Q: What does r²SCAN give for SiC (polytype 3C, space group F-43m, dopant Al, C-site dopant occupancy 3.7%, concentration 1.8×10²¹ cm⁻³) (periodic array of neutral dopants, at the undoped r2SCAN lattice, no spin-orbit coupling) (remark: not checked against measurements; the valence band edge is ill-defined)?
A: The theoretical mean energy of the second-lowest minority-spin impurity band in the gap (above the valence band edge) is 1.52 eV, the theoretical bottom of the second-lowest minority-spin impurity band in the gap (above the valence band edge) is 1.20 eV, the theoretical top of the second-lowest minority-spin impurity band in the gap (above the valence band edge) is 1.85 eV, the filling of the second-lowest minority-spin impurity band in the gap is 54 %, the share on Al of the second-lowest minority-spin impurity band in the gap is 20 % and the weight of the second-lowest minority-spin in-gap impurity band on the atoms neighboring Al is 31 %.

Task: estimate the HSE06 on r²SCAN geometries result for 4H-SiC (P63mc) with Ga on 2.08% of the C sites (1.0×10²¹ cm⁻³) (periodic array of neutral dopants, site beside 4 Si (hexagonal), at the undoped r2SCAN lattice, site symmetry 3m, no spin-orbit coupling) (remark: not checked against measurements; another form is close in energy, and other methods may prefer it; the valence band edge is ill-defined).
Answer: theoretical mean energy of the second-lowest minority-spin impurity band in the gap (above the valence band edge) 1.36 eV, theoretical bottom of the second-lowest minority-spin impurity band in the gap (above the valence band edge) 1.28 eV, theoretical top of the second-lowest minority-spin impurity band in the gap (above the valence band edge) 1.45 eV, filling of the second-lowest minority-spin impurity band in the gap 50 %, share on Ga of the second-lowest minority-spin impurity band in the gap 31 % and weight of the second-lowest minority-spin in-gap impurity band on the atoms neighboring Ga 26 %

Q: What does TASK on r²SCAN geometries give for 4H-SiC (P63mc) with In on 6.25% of the C sites (3.0×10²¹ cm⁻³) (periodic array of neutral dopants, site beside 4 Si (hexagonal), at the undoped r2SCAN lattice, site symmetry 3m, no spin-orbit coupling) (remark: not checked against measurements; another form is close in energy, and other methods may prefer it)?
A: The theoretical mean energy of the second-lowest minority-spin impurity band in the gap (above the valence band edge) is 1.84 eV, the theoretical bottom of the second-lowest minority-spin impurity band in the gap (above the valence band edge) is 1.40 eV, the theoretical top of the second-lowest minority-spin impurity band in the gap (above the valence band edge) is 2.17 eV, the filling of the second-lowest minority-spin impurity band in the gap is 100 %, the share on In of the second-lowest minority-spin impurity band in the gap is 32 % and the weight of the second-lowest minority-spin in-gap impurity band on the atoms neighboring In is 25 %.

Task: estimate the TASK on r²SCAN geometries result for Ga-doped 4H-SiC (P6₃mc, 1.56% of C sites substituted, 7.6×10²⁰ cm⁻³) (periodic array of neutral dopants, site beside 4 Si (hexagonal), at the undoped r2SCAN lattice, site symmetry 3m, no spin-orbit coupling) (remark: not checked against measurements; another form is close in energy, and other methods may prefer it).
Answer: theoretical mean energy of the second-lowest minority-spin impurity band in the gap (above the valence band edge) 1.33 eV, theoretical bottom of the second-lowest minority-spin impurity band in the gap (above the valence band edge) 1.06 eV, theoretical top of the second-lowest minority-spin impurity band in the gap (above the valence band edge) 1.55 eV, filling of the second-lowest minority-spin impurity band in the gap 50 %, share on Ga of the second-lowest minority-spin impurity band in the gap 31 % and weight of the second-lowest minority-spin in-gap impurity band on the atoms neighboring Ga 25 %